Q: What does LAK + Boltzmann transport give for MoSi2(112)-Si (C11b), flat clean surface (cut with its top layer 0.67 Å above the next (Si) layer, primitive surface cell) (remark: the same calculation in r2SCAN missed its lab check on pure metals)?
A: The non-specularity 1 − p of electron scattering (0 if specular) is 0.752, the direction-averaged (ρ − ρ_bulk)·d per surface of a thick film is 103.38 μΩ cm nm, the thickness-normalised excess resistivity Δρ·d for one surface of a thick film, current in the [11-1] direction is 182.71 μΩ cm nm, the thickness-normalised excess resistivity Δρ·d for one surface of a thick film, current in the [1-10] direction is 22.05 μΩ cm nm, the pre-relaxation diffuseness 1 - p of electron scattering (0 if perfectly specular) is 0.756 and the thickness-normalized surface resistivity contribution, Δρ·t per surface, thick film, hypothetical perfectly diffuse surface is 137.41 μΩ cm nm.

Task: estimate the rev-vdW-DF2 result for solid Ta(NtBu)(NMe2)3 (molecular crystal, space group R-3, 2 formula units per primitive cell, hypothetical packing copied from the Nb analogue, an ordered model of a disordered crystal) (remark: this method missed its lab check on differences between like compounds; probably too high, as the crystal has no thermal expansion or disorder).
Answer: entropy change from crystal to vapour at 298 K and a pressure of 1 bar 220 J/(mol K)

Q: What does r2SCAN+rVV10 give for Al0.75Sc0.25N with 16.7% cation-site La doping in the layered-hexagonal (h-BN-type) phase, layers held planar (clamped to the wurtzite phase's (0001) plane at -1% biaxial strain, one quasi-random Al28Sc12La8N48 cell)?
A: The cell volume normalized per cation site is 24.76 Å3, the axial ratio c/a is 1.548 and the mean of the two in-plane normal stresses (positive in tension) is -14.3 GPa.

Q: What does harmonic transition-state theory on RPBE//rev-vdW-DF2 give for the reaction W((CH3)3CN)* → W* + (CH3)3CN* on Si-terminated tetragonal WSi2(112) (remark: no saddle was found on the path)?
A: The decadic logarithm of the forward rate coefficient in s⁻¹ at 200 °C is -9.4, the decadic logarithm of the forward rate coefficient in s⁻¹ at 300 °C is -5.6, the decadic logarithm of the forward rate coefficient in s⁻¹ at 400 °C is -2.8 and the log10 kb (s⁻¹ per site, unit coverages) at 300 °C is 10.5.

Q: What does optB88-vdW//r2SCAN+rVV10 give for the reaction HfCl4 → HfCl3* + Cl* at a full inhibitor layer of butanethiol (bound by BuSH + OH* → C4H9S* + H2O; 3.3 per nm²), less one molecule per cell, on amorphous HfO2 surface with an OH density of 6.7 nm⁻² (1.19 nm² cell) (remark: not checked against measurements; one patch of a glass that a learned potential made)?
A: The transition-state level, with the zero of energy at the separated reactants is -0.85 eV, the reaction barrier from the adsorbed state is 0.86 eV, the ETS(inhibited) − ETS(uninhibited), each at its best site is 1.15 eV and the reaction energy with the products still adsorbed, referenced to the separated reactants is -1.12 eV.

Task: estimate the HSE06-D3(BJ)//r2SCAN+rVV10 result for the etch step (*Si)SiCl3 + Cl(g) → *Si• + SiCl4(g) (Cl• breaking the last Si-Si back bond; once the site has reacted with 2 HCl) on H-terminated Si(111) with one H per top-layer Si atom (1.15 nm² cell) (remark: not checked against measurements; the path was followed in a higher electronic state; without the halogen atom's spin-orbit coupling).
Answer: final-state energy before desorption, relative to the separated reactants -2.95 eV

Q: What does r2SCAN ΔSCF give for an O atom (of a hydroxyl; neighbours Zn at 2.05 Å (which has 5 O), In at 2.15 Å (6 O); H at 0.971 Å; 0.97 Å from the defect) at interstitial H (charge -1; as a hydroxyl; nearest metals Zn at 2.7 Å, In at 2.7 Å, Ga at 3.0 Å, Ga at 3.1 Å and In at 3.2 Å) in amorphous InGaZnO4 of low density (5.24 g/cm³) (remark: a learned potential made the glass; metals trap two of the electrons, and in HSE06 such forms are almost never as stable as charge +1; includes a lasting rearrangement of the glass; without the cell's charged background, about 0.2 eV higher per unit of positive charge)?
A: The ΔEB(O 1s) with respect to the pristine-film O average is 0.43 eV.

Task: estimate the binary-encounter-Bethe (BEB) theory on Hartree-Fock orbitals with an ωB97M-V threshold result for gaseous ZrF4(NMe3) (name: tetrafluoro(trimethylamine)zirconium) (remark: not checked against measurements; Hartree-Fock's electronic state may differ from DFT's).
Answer: electron-impact TICS at 12 eV 0.121 Å², electron-impact TICS at 15 eV 0.428 Å², electron-impact TICS at 20 eV 2.72 Å², electron-impact TICS at 30 eV 7.99 Å², electron-impact TICS at 50 eV 13.4 Å² and electron-impact TICS at 70 eV 15.5 Å²

Task: estimate the ωB97M-V//ωB97X-D3(BJ) result for gaseous Zr(CH2tBu)Cl3 (name: trichloro(neopentyl)zirconium).
Answer: C 2p component of the MO emptied upon vertical ionization 67 %, Zr 4d component of the MO emptied upon vertical ionization 17 %, H 1s component of the MO emptied upon vertical ionization 6 % and rms radius of the hole orbital for vertical ionization 1.8 angstrom

Task: estimate the B2GP-PLYP-D3(BJ)//ωB97X-D3(BJ) result for the gas-phase dissociative ionization e⁻ + RuCpH(CO)2 → RuCp(CO)2⁺ + H + 2 e⁻ (remark: not checked against measurements).
Answer: thermochemical onset at 0 K 10.08 eV

Q: What does RPBE//PBE0-D3(BJ) give for the gas-phase reaction Rh(cod)Cp → Rh(cyclo[CH2CH2CHCHCH2CHCHCH]) + CpH (cod: 1,5-cyclooctadiene) (remark: the same calculation in ωB97M-V missed its lab check on main-group barriers)?
A: The activation enthalpy of an individual reaction step at 298 K is 293.3 kJ mol⁻¹.

Q: What does PBE0-D3(BJ)/SMD//B3LYP-D4 with no outer waters give for the aqueous conversion of [HfCl(OH)(H2O)6]²⁺ (dodecahedral, singlet) to [HfCl(OH)(H2O)5]²⁺ (pentagonal bipyramidal, singlet) (balanced by liquid water) (remark: not checked against measurements)?
A: The standard Gibbs free energy change at 25 °C is -9.9 kJ mol⁻¹.

Task: estimate the DFT-r2SCAN result for migration of the B interstitial in hexagonal Ru (ruthenium) in P63/mmc (at the highest saddle for diffusion along [001], B next to 3 Ru) (remark: rough, from a coarse k-mesh).
Answer: relaxation volume 10.3 Å3

Q: What does ωB97M-V/SMD//B3LYP-D4 give for the second transition state in the aqueous cleavage of the Si-O bond of Si(CH3)(OH)2-OSiH3 (a cluster model of a low-k organosilicate) by HF with H3O⁺ (3 further explicit waters, etchant at 1 mol/L, its parts already together, associative path; at this point: H transfer)?
A: The WBI of the Si–O bond to the leaving group is 0.43, the intrinsic atomic orbital (IAO) charge on the Si center is 1.84 e and the IAO charge on the leaving O is -0.92 e.

Q: What does ωB97M-V//ωB97X-D3(BJ) give for the gas-phase dissociative ionization e⁻ + Sc(SiMe3)Cl2 → Sc(SiMe3)Cl + Cl⁺ + 2 e⁻ (remark: not checked against measurements)?
A: The thermochemical onset at 0 K is 18.16 eV.

Q: What does PBEsol on r2SCAN+rVV10 geometries give for an unsupported w-ZnO(10-10) film (P6_3mc, 6 cation layers) (2×1 cell, with 2 H2O taken up on each face per 34 Å² cell) (remark: not checked against measurements)?
A: The energy above the bulk hexagonal wurtzite phase (P63mc) plus free H2O at 0 K is -53.8 meV per cation.

Task: estimate the rev-vdW-DF2 result for an adlayer of CH3C on Si-terminated HfSi(210) (axes b < c < a) (1.07 nm² cell).
Answer: Φ(θ = 0.9 nm⁻²) 4.19 eV, mean net charge per adsorbate from Bader analysis, coverage 0.9 per nm² -1.48 e, Φ(θ = 1.9 nm⁻²) 4.04 eV, mean net charge per adsorbate from Bader analysis, coverage 1.9 per nm² -1.48 e, Φ(θ = 3.7 nm⁻²) 3.62 eV and mean net charge per adsorbate from Bader analysis, coverage 3.7 per nm² -1.50 e

Task: estimate the r2SCAN+rVV10//rev-vdW-DF2 result for the reaction Ni(iPr-dad)* → Ni* + iPr-dad* on Ni(111) (iPr-dad: 1,4-diisopropyl-1,4-diazabutadiene) (remark: the same calculation in rev-vdW-DF2 missed its lab check).
Answer: activation energy from the adsorbed reactant 0.65 eV

Q: What does transition-state theory on HSE06-D3(BJ)//r2SCAN+rVV10 give for the reaction triazole → C2H2N3* + H* (by N-H scission, opening one of the surface's Si-O bonds; triazole = 1,2,4-triazole) on amorphous SiO2 surface with an OH density of 4.1 nm⁻² (1.45 nm² cell, gas at 10 Pa) (remark: r2SCAN+rVV10 missed its lab check on sticking probabilities; one patch of a glass that a learned potential made; the slab has a lower form; with estimated vibrations)?
A: The log k (base 10, k in s⁻¹) for the surface reaction from the adsorbed state at 250 °C is -3.8.

Task: estimate the PBE0-D3(BJ)//ωB97X-D3(BJ) result for gaseous ReF4⁻ (triplet, anion of: rhenium tetrafluoride) (remark: a ground state's spin is unsure).
Answer: E_elec(S = 2) − E_elec(S = 1) -0.10 eV

Task: estimate the harmonic transition-state theory on optB88-vdW//rev-vdW-DF2 result for the elementary step NiCl2* + H* ⟶ NiCl* + HCl* on Ni-terminated δ-phase Ni2Si(100) (axes b < a < c) (remark: the same calculation in rev-vdW-DF2 missed its lab check on barriers; the saddle has no imaginary mode on a rigid slab).
Answer: log10 of the forward rate coefficient in s⁻¹ per surface site at 200 °C, for unit coverages of the reactants 1.3, log10 of the forward rate coefficient in s⁻¹ per surface site at 300 °C, for unit coverages of the reactants 3.4, log10 of the forward rate coefficient in s⁻¹ per surface site at 400 °C, for unit coverages of the reactants 4.9 and log10 kb (s⁻¹ per site, unit coverages) at 300 °C 10.5

Task: estimate the r2SCAN + a Boltzmann size-effect model result for orthorhombic Mg2Cu in Fddd ((101) top surface, current in that plane and perpendicular to [010], single crystal with fully diffuse surfaces, with a the shortest axis and c the longest) (remark: not checked against measurements; its bulk resistivity comes from a calculation that missed its lab check).
Answer: thin-film resistivity at 295 K and 5 nm thickness 22.5 μΩ·cm, thin-film resistivity at 295 K and 10 nm thickness 15.5 μΩ·cm and thin-film resistivity at 295 K and 20 nm thickness 11.5 μΩ·cm

Task: estimate the r2SCAN+rVV10 on rescaled PBEsol geometries result for the step (edge ∥ [011]) on the (100) surface (Al termination) of cubic NiAl (nickel monoaluminide) in Pm-3m (unreconstructed, one layer high, from the vicinal (3 -1 1) surface with terraces 6.1 Å wide, third lowest-energy edge termination in PBEsol at midway chemical potentials, whose least coordinated atom is Al with 4 neighbours, with 1 more Al atom per period than the crystal and its terraces would have) (remark: run without spin, though a magnetic state lies lower; such dipoles came out smaller than the few measured ones).
Answer: step-edge dipole p_step per unit cell along the step (positive if the work function drops) -0.303 D

Task: estimate the ωB97M-V//ωB97X-D3(BJ) result for the gas-phase ion-pair formation e⁻ + RuMeF → RuF⁺ + CH3⁻ + e⁻ (remark: not checked against measurements).
Answer: thermochemical onset at 0 K 10.60 eV

Q: What does PBEsol on r2SCAN+rVV10 geometries give for an isolated slab with 6 metal-atom layers built from bulk P42/nmc ZrO2 in the (110) orientation (indexed on a 3.6 × 3.6 × 5.2 Å cell, with 1 HF taken up on each face per 26 Å² cell) (remark: not checked against measurements; it may have no barrier to the lower form; only metastable)?
A: The E_surf (mean of both faces, relative to the crystal and free HF at 0 K) is 0.5 J/m², the energy above the monoclinic bulk (space group P21/c), with HF referenced to the free molecule at 0 K is 216.4 meV per cation and the binding energy per adsorbed HF relative to the pristine film (negative for favorable binding) is -2.186 eV.

Q: What does r2SCAN+rVV10//rev-vdW-DF2 give for loss of one Cl atom from adsorbed SiBrCl3 to the surface, forming SiBrCl2* and Cl*, on Si-terminated TaSi2(10-12) (remark: the same calculation in rev-vdW-DF2 missed its lab check)?
A: The activation energy from the adsorbed reactant is 0.54 eV and the ETS − E(gas-phase reactant) is 0.09 eV.

Q: What does PBEsol at r2SCAN's lattice give for interstitial H next to interstitial H in HfZrO4 in Pc (polar orthorhombic phase, Hf and Zr in alternate (001) planes, charge 0, C1 symmetry, local vibrational mode: the 2nd highest of 4, a rattling of H2 mixed with its rotation, which is far from harmonic)?
A: The harmonic wavenumber is 1177 cm-1.

Q: What does CCSD(T)//ωB97X-D3(BJ) give for the gas-phase reaction e + PtI2 → PtI + I⁺ + 2e (remark: not checked against measurements; includes a large, rough spin-orbit shift)?
A: The thermochemical onset at 0 K is 12.82 eV.

Task: estimate the r2SCAN+rVV10//PBE0-D3(BJ) result for the gas-phase reaction AlH(CH3)Br → Al(CH3) + HBr (remark: the same calculation in ωB97M-V missed its lab check on main-group barriers; the saddle lies below the separated products).
Answer: activation enthalpy of an individual reaction step at 298 K 260.4 kJ mol⁻¹

Task: estimate the TASK result for a Ge dangling bond (backed by two Ge and one O) with P in place of the Ge near the interface of Al2O3 on Ge(001) (0.8 Å into the Ge from interface 1, the upper (001) face of Ge against Al2O3) (remark: one site in one model; a metastable level in HSE06; the same calculation in HSE06 missed its lab check).
Answer: trap energy ET − EV for the 0/-1 transition, referenced to the Ge valence band 0.73 eV and trap energy ET − EV for the -1/-2 transition, referenced to the Ge valence band 0.12 eV

Q: What does r2SCAN with semicore states give for a Ga atom (bonded to 4 O at 1.86 to 1.94 Å) in amorphous mixed oxide of indium, gallium and zinc in the atomic proportions 1:1:2 (defect-free, quenched sample 3) (remark: such values missed their lab check; a learned potential made the glass)?
A: The C_Q(⁷¹Ga) is -16.4 MHz.

Q: What does harmonic transition-state theory on r2SCAN+rVV10//rev-vdW-DF2 give for the Langmuir–Hinshelwood reaction of NH2* with O* yielding NH* and OH* on N-terminated epsilon-TaN(10-11) (remark: the same calculation in rev-vdW-DF2 missed its lab check on barriers; the barrier may be too low, as DFT didn't follow the whole path; a much lower path may exist)?
A: The log10 of the forward rate coefficient in s⁻¹ per surface site at 200 °C, for unit coverages of the reactants is -0.7, the log10 of the forward rate coefficient in s⁻¹ per surface site at 300 °C, for unit coverages of the reactants is 1.6, the log10 of the forward rate coefficient in s⁻¹ per surface site at 400 °C, for unit coverages of the reactants is 3.3 and the log10 kb (s⁻¹ per site, unit coverages) at 300 °C is 5.3.